DFT results

Sn3CdSr2 (space group Cm, #8) was studied in HSE06, where its bulk modulus B0 equals 37 GPa. Within PET-MAD-S 1.6 (machine-learned potential), NbTaSiGe (space group Pmm2, #25) is found to have a bulk modulus B0 of 167 GPa. Ga2InPAs2 (space group Cm, #8) was studied in PET-OMat-S (machine-learned potential), where its bulk modulus B0 equals 59 GPa. Cr3Si-type SnMo3 was studied in PBEsol, where its bulk modulus B0 equals 235 GPa. Within HSE06, SrPt2In2 (space group I4/mmm) is found to have a bulk modulus B0 of 86 GPa. Within rVV10, Tl3Ca3SeS2Cl3 (space group Cm, #8) is found to have a bulk modulus B0 of 28 GPa. Within LDA, KRb2CsH4 (space group Cmmm, #65) is found to have a bulk modulus B0 of 18 GPa. GaBiF6 (space group R-3, #148) was studied in r2SCAN, where its bulk modulus B0 equals 20 GPa. Within PBEsol, MoTi3Hf2N6 (space group P-3m1, #164) is found to have a bulk modulus B0 of 295 GPa. GaZn2Cu (space group Pmm2, #25) was studied in PBEsol, where its bulk modulus B0 equals 101 GPa. Within PBEsol, SnCaAg2Cl6 (space group R3, #146) is found to have a bulk modulus B0 of 39 GPa. Within MACE-MPA-0 (machine-learned potential), YBaTe2 (space group P4/mmm, #123) is found to have a bulk modulus B0 of 44 GPa.